First-principles data

Crystal & Space group & Functional & Magnetic moment per atom [μB/atom] \\
\hline
LiTaCoGa & F-43m & GGA-PBE & 0.00 \\
monoclinic KOH·H2O & Cm, no. 8 & r2SCAN+rVV10 & 0.00 \\
orthorhombic LiAlO2 (lithium metaaluminate) & Cccm, no. 66 & r²SCAN & 0.00 \\
monoclinic Mn3O2F2 & C2/m, no. 12 & r²SCAN & 0.00 \\
Co(OH)3 & R3c & r2SCAN+U+rVV10 & 0.00 \\
monoclinic BaFeSiO4 & Pm, no. 6 & r2SCAN+U & 0.00 \\
cubic PH4Cl & F-43m, no. 216 & vdW-DF2 & 0.00 \\
trigonal Si2O3Cl2 & P321, no. 150 & r2SCAN+rVV10 & 0.00 \\